Calculated properties

A neutral Se-on-Ag antisite (site 2 of 2) in Rb2Ag2ZrSe2Te2 (C2) (36-atom cell) was studied in rVV10 (remark: doubtful), where its M$_{tot}$ per cell equals 0.475 μB and its maximum atom-resolved spin moment equals 0.056 μB.
A Mo-on-Ge substitution in germanium diselenide (GeSe$_{2}$) (I$\bar{4}$2d, No. 122) (1 in 10) was studied in HSE06, where its calculated max. energy gap near E$_{F}$ equals 1.315 eV and its calculated electronic gap between occupied and empty levels equals 1.315 eV. In the lab, undoped GeSe2 (amorphous) shows an optical gap of 2.24 eV (298 K, approximate).
A (100) slab of Ni$_{8}$SnAs$_{2}$ (P$\bar{1}$, No. 2) (12.3 Å film) was studied in LDA (remark: doubtful: it includes the strain energy of another functional's geometry), where its specific surface energy equals 1.72 J m-2.
Within SOGGA, InAl4P3Sb2 (R3m) is found to have a hole conductivity effective mass (directional harmonic mean) of 0.221 mₑ.